Computed values

1. a shorted capacitor of wurtzite Al0.67Sc0.33N (0001) between Pt(111) electrodes, 8 cation planes thick, ordered alloy with zigzag chains of the rarer cation, fcc Pt strained to fit the film, abrupt single-domain model, with 1/3 N added for each outermost cation at its top interface, polarized toward the top interface: LDA on r²SCAN+rVV10 geometries (remark: not checked against measurements) change in electron barrier height at the top interface relative to the stoichiometric interface -0.03 eV
2. short-circuited W(110)/Hf0.5Zr0.5O2(001)/W(110) capacitor with a polar Pca2_1 film, 8 cation planes thick, ordered alloy, bcc W strained to fit the film, single domain, polarization counted from cubic fluorite, with Si in place of all the outermost cations at its top interface, polarized away from the top interface: RPBE on r²SCAN+rVV10 geometries (remark: not checked against measurements; an interface reacted) change in electron barrier height at the top interface relative to the stoichiometric interface 0.07 eV
3. short-circuited Mo(110)/Hf0.5Zr0.5O2(001)/Mo(110) capacitor with a polar Pca2_1 film, 8 cation planes thick, ordered alloy, bcc Mo strained to fit the film, abrupt single-domain model, polarization counted from cubic fluorite, with W in place of all the outermost cations and 1 O added for each outermost cation at its top interface, polarized away from the top interface: TASK on r²SCAN+rVV10 geometries (remark: not checked against measurements; the film became distorted at an interface) change in electron barrier height at the top interface relative to the stoichiometric interface 0.75 eV